## gas-phase dissociative ionization e⁻ + GeH2(py) → GeH(py) + H⁺ + 2 e⁻, py: pyridine
PBE0-D3(BJ)//ωB97X-D3(BJ) results
remark: not checked against measurements
thermodynamic energy threshold E_thr at 0 K: 16.34 eV

## gas-phase dissociative ionization e⁻ + Ta(NtBu)F → Ta(NtBu) + F⁺ + 2 e⁻
r2SCAN-D4//ωB97X-D3(BJ) results
remark: not checked against measurements
thermodynamic energy threshold E_thr at 0 K: 23.92 eV

## the gas-phase dissociative electron attachment e⁻ + Co(CO)(NO) → Co(CO)⁻ + NO
B2GP-PLYP-D3(BJ)//ωB97X-D3(BJ) results
remark: not checked against measurements
thermodynamic energy threshold E_thr at 0 K: 1.12 eV

## NH2⁻ + RuF fragmentation channel in DEA to gaseous RuF(NH2)
r2SCAN-D4//ωB97X-D3(BJ) results
remark: not checked against measurements
thermodynamic energy threshold E_thr at 0 K: 2.94 eV

## the gas-phase dissociative ionization e⁻ + TiCl2Br → TiClBr⁺ + Cl + 2 e⁻
CCSD(T)//ωB97X-D3(BJ) results
remark: not checked against measurements
thermodynamic energy threshold E_thr at 0 K: 12.58 eV

## the gas-phase ion-pair formation e⁻ + TiH2 → TiH⁺ + H⁻ + e⁻
r2SCAN-D4//ωB97X-D3(BJ) results
remark: not checked against measurements
thermodynamic energy threshold E_thr at 0 K: 8.76 eV

## gas-phase ion-pair formation e⁻ + Hf(EtCp)(NMe2) → Hf(EtCp)⁺ + NMe2⁻ + e⁻
ωB97M-V//ωB97X-D3(BJ) results
remark: not checked against measurements; spin-contaminated; a ground state's spin is unsure
thermodynamic energy threshold E_thr at 0 K: 9.23 eV

## NCO⁻ + NbCl4 fragmentation channel in DEA to gaseous NbCl4(NCO)
B2GP-PLYP-D3(BJ)//ωB97X-D3(BJ) results
remark: not checked against measurements
thermodynamic energy threshold E_thr at 0 K: -0.15 eV

## gas-phase dissociative electron attachment e⁻ + PCl2(SMe) → PCl2⁻ + SMe
r2SCAN-D4//ωB97X-D3(BJ) results
remark: not checked against measurements
thermodynamic energy threshold E_thr at 0 K: 1.12 eV

## the gas-phase dissociative electron attachment e⁻ + Ru(EtCp)Et → Ru(EtCp)⁻ + C2H5
ωB97M-V//ωB97X-D3(BJ) results
remark: not checked against measurements; a ground state's spin is unsure
thermodynamic energy threshold E_thr at 0 K: 2.75 eV

## dissociative ionization of gaseous ZrH3 into ZrH2 + H⁺ + 2 e⁻ by electron impact
PBE0-D3(BJ)//ωB97X-D3(BJ) results
remark: not checked against measurements
thermodynamic energy threshold E_thr at 0 K: 16.58 eV

## the gas-phase ion-pair formation e⁻ + CuCp → Cu⁺ + Cp⁻ + e⁻
ωB97M-V//ωB97X-D3(BJ) results
remark: not checked against measurements
thermodynamic energy threshold E_thr at 0 K: 8.29 eV

## the gas-phase dissociative ionization e⁻ + GaCl2(OSiMe3) → GaCl2⁺ + OSiMe3 + 2 e⁻
ωB97M-V//ωB97X-D3(BJ) results
remark: not checked against measurements
thermodynamic energy threshold E_thr at 0 K: 12.53 eV

## gas-phase dissociative electron attachment e⁻ + ZrMeF3 → ZrF3⁻ + CH3
B2GP-PLYP-D3(BJ)//ωB97X-D3(BJ) results
remark: not checked against measurements
thermodynamic energy threshold E_thr at 0 K: 2.10 eV

## gas-phase ion-pair formation e⁻ + YMeCl2 → YCl2⁺ + CH3⁻ + e⁻
B2GP-PLYP-D3(BJ)//ωB97X-D3(BJ) results
remark: not checked against measurements
thermodynamic energy threshold E_thr at 0 K: 9.46 eV

## the gas-phase dissociative ionization e⁻ + SbOBr2 → SbBr2⁺ + O + 2 e⁻
ωB97M-V//ωB97X-D3(BJ) results
remark: not checked against measurements
thermodynamic energy threshold E_thr at 0 K: 11.04 eV

## gas-phase ion-pair formation e⁻ + SiCl2(NMe2)2 → SiCl2(NMe2)⁺ + NMe2⁻ + e⁻
r2SCAN-D4//ωB97X-D3(BJ) results
remark: not checked against measurements
thermodynamic energy threshold E_thr at 0 K: 10.14 eV

## electron-attachment-induced fragmentation of vapor-phase Si2Br6 into SiBr3SiBr2⁻ and neutral Br, parent molecule: hexabromodisilane
r2SCAN-D4//ωB97X-D3(BJ) results
remark: not checked against measurements
thermodynamic energy threshold E_thr at 0 K: 0.57 eV

## the gas-phase dissociative electron attachment e⁻ + AuCl(PMe3) → Au(PMe3) + Cl⁻
r2SCAN-D4//ωB97X-D3(BJ) results
remark: not checked against measurements
thermodynamic energy threshold E_thr at 0 K: 1.09 eV

## dissociative ionization of gaseous NClBr into NCl + Br⁺ + 2 e⁻ by electron impact
r2SCAN-D4//ωB97X-D3(BJ) results
remark: not checked against measurements
thermodynamic energy threshold E_thr at 0 K: 13.33 eV

## the gas-phase dissociative electron attachment e⁻ + BrF2 → BrF + F⁻
B2GP-PLYP-D3(BJ)//ωB97X-D3(BJ) results
remark: not checked against measurements
thermodynamic energy threshold E_thr at 0 K: -2.10 eV

## gas-phase dissociative ionization e⁻ + BMeI → BMe + I⁺ + 2 e⁻
ωB97M-V//ωB97X-D3(BJ) results
remark: not checked against measurements
thermodynamic energy threshold E_thr at 0 K: 12.59 eV

## electron-attachment-induced fragmentation of vapor-phase ZnI2 into ZnI⁻ and neutral I
ωB97M-V//ωB97X-D3(BJ) results
remark: not checked against measurements
thermodynamic energy threshold E_thr at 0 K: 0.79 eV

## gas-phase dissociative electron attachment e⁻ + Zn(nPr) → Zn + nPr⁻
ωB97M-V//ωB97X-D3(BJ) results
remark: not checked against measurements
thermodynamic energy threshold E_thr at 0 K: 0.53 eV